DFT results

Q: What does r²SCAN with HSE06 band edges give for the ZrB2/BP(001) metal-semiconductor junction (remark: this method failed a lab check: a barrier's change between two contacts on one III–V crystal; this method failed a lab check: a barrier's change between two nitrides or other such compounds on Si or Ge)?
A: The n-type barrier height is 1.03 eV and the p-type barrier height is 0.92 eV.

Task: estimate the r²SCAN with HSE06 band edges result for a film of crystalline Ta3YN4 on a-HfO2, interfacial oxygen 7 nm⁻² (remark: a learned potential made the glass; doubtful).
Answer: p-type barrier height 3.556 eV

Q: What does HSE06 give for I-42d CuInSe2(101) on I-42d CuGaSe2(101), fit 2 (remark: not checked against measurements)?
A: The valence-band offset (CuInSe2 minus CuGaSe2) is 0.05 eV and the conduction-band offset (CuInSe2 minus CuGaSe2) is -0.58 eV.

Q: What does r2SCAN give for V3Rh on diamond(110)?
A: The interface energy is 3.34 J/m².

Task: estimate the r2SCAN result for the Mg2La/InAlAs2(001) metal-semiconductor junction.
Answer: interface energy -1.21 J/m²

Q: What does r²SCAN+rVV10 with HSE06 band edges give for Mg2SiO4(100) with a Ga(010) overlayer?
A: The n-type barrier height is 3.03 eV.

Q: What does r²SCAN+rVV10 with HSE06 band edges give for monolayer PtTeSe stacked on monolayer PdSe2 (remark: this method failed a lab check: barrier for holes)?
A: The valence-band offset (PdSe2 minus PtTeSe) is -0.418 eV.

Task: estimate the r²SCAN+rVV10 result for monolayer PtS2 on a RhTe2 electrode.
Answer: unrelaxed W_sep 0.341 J/m², monolayer–substrate separation 3.103 Å, contact work function 5.208 eV and vacuum level (VL) shift due to the added sheet -0.032 eV

Task: estimate the r²SCAN+rVV10 with HSE06 band edges result for hexagonal La10Si8O3(10-10) on a rhombohedral NaBiO3(0001) substrate (remark: this method failed a lab check: a barrier's change between two metals on one substrate).
Answer: n-type barrier height -0.48 eV and p-type barrier height 3.11 eV

Q: What does r2SCAN give for a film of crystalline Zr3NbN4 on a-ZrO2, interfacial oxygen 4.5 nm⁻² (remark: a learned potential made the glass; this method failed its lab check)?
A: The Φm,eff is 4.217 eV.

Q: What does r²SCAN+rVV10 with HSE06 band edges give for CsCl-type NdZn(100) on a tetragonal Si3Ge(110) [diamond structure (100)] substrate (remark: this method failed a lab check: a barrier's change between two metals on one substrate; 4f levels left out)?
A: The n-type barrier height is 0.26 eV and the p-type barrier height is 0.57 eV.

Task: estimate the r²SCAN+rVV10 with HSE06 band edges result for hexagonal BN(0001) on cubic ZnS(110).
Answer: valence-band offset (BN minus ZnS) -0.06 eV and conduction-band offset (BN minus ZnS) 2.06 eV

Q: What does r²SCAN with hybrid band edges give for a-Ga0.7Ti0.3O1.65/GaN (remark: a learned potential made the glass; this method failed a lab check: barrier for electrons)?
A: The conduction-band offset (Ga0.7Ti0.3O1.65 minus GaN) is 0.916 eV.

Task: estimate the dielectric-dependent PBE0 result for a-SiZrO4/GaN (remark: a learned potential made the glass).
Answer: calculated forbidden gap width of the dielectric 7.308 eV

Task: estimate the r²SCAN with hybrid band edges result for a-SrTiO3/4H-SiC (remark: a learned potential made the glass).
Answer: valence-band offset (4H-SiC minus SrTiO3) 2.592 eV

Task: estimate the r²SCAN+rVV10 result for polar orthorhombic hafnia-type ZrO2(100) with a Cr(110) overlayer (remark: this method failed a lab check: a work of adhesion's change between two substrates).
Answer: interfacial cleavage energy 2.20 J/m², adhesion energy Wad (capped at twice the metal's surface energy) 2.20 J/m² and contact angle 107 deg